crystal, system, theory, remark, enthalpy change from the free reactants at 298 K [kJ mol⁻¹]
complex of TaClI4 with AlCl2I formed when TaI5 and AlCl3 exchange ligands in the gas phase, singlet state, PW6B95-D3(BJ)//ωB97X-D3(BJ), not checked against measurements, -105.4
product complex of the gas-phase reaction Hf(CH3O)(MeCp)2(CH3) + B(OH)(OSiH3)2 → Hf(OB(OSiH3)2)(MeCp)2(CH3) + CH3OH, singlet; second reactant: a molecular model of boron's hydroxyl; surface modeled: silica, PW6B95-D3(BJ)//ωB97X-D3(BJ), not checked against measurements, -57.2
product complex of the gas-phase protolysis NiCp2 + HCl → NiCpCl + CpH, multiplicity = 3, r²SCAN-D4//ωB97X-D3(BJ), not checked against measurements, -21.6
product complex of the gas-phase reaction Si(OCH3)3(CH2CH2CH3) + Si(OH)2(OSiH3)2 → Si(OCH3)2(CH2CH2CH3)(OSi(OH)(OSiH3)2) + CH3OH, singlet; second reactant: a molecular model of a geminal silanol; surface modeled: silica, ωB97M-V//ωB97X-D3(BJ), not checked against measurements, -74.8
product complex of the gas-phase oxygen transfer RhCl(PF3) + N2O → RhOCl(PF3) + N2, multiplicity = 3, PW6B95-D3(BJ)//ωB97X-D3(BJ), not checked against measurements, -177.1
complex of NbHF4 with SiF(CH3)3 formed when NbF5 and SiH(CH3)3 exchange ligands in the gas phase, singlet state, PBE0-D3(BJ)//ωB97X-D3(BJ), not checked against measurements, -23.6
an intermediate of the gas-phase ligand exchange Hf(CH3O)4 + Al(CH3)3 → Hf(CH3O)3(CH3) + Al(CH3O)(CH3)2, "singlet, with both the old and the new bonds", r²SCAN-D4//ωB97X-D3(BJ), not checked against measurements, -121.6
product complex (PC) for the abstraction TiCl4(g) + SiH3(g) → TiCl3(g) + SiH3Cl(g), S = 1/2, PW6B95-D3(BJ)//ωB97X-D3(BJ), not checked against measurements, -134.6
product-side complex in the gas-phase protolytic ligand exchange MoF5 + HCl → MoClF4 + HF, S = 1/2, PBE0-D3(BJ)//ωB97X-D3(BJ), not checked against measurements, -27.6
the product complex of the gas-phase ligand exchange BCl3 + Al(C2H5)3 → BCl2CH2CH3 + Al(C2H5)2Cl, singlet, r²SCAN-D4//ωB97X-D3(BJ), not checked against measurements, -174.4
the reactant complex of the gas-phase ligand exchange SiH3N(CH3)2 + Al(CH3)2Cl → SiH2ClN(CH3)2 + AlH(CH3)2, singlet, PW6B95-D3(BJ)//ωB97X-D3(BJ), not checked against measurements, -108.8
pre-reaction complex for the gas-phase reaction MoOF4 + Si(NH2)4 → MoO(NHSi(NH2)3)F3 + HF, singlet; second reactant: a molecular model of an amino group; surface modeled: silicon nitride, PBE0-D3(BJ)//ωB97X-D3(BJ), not checked against measurements, -95.6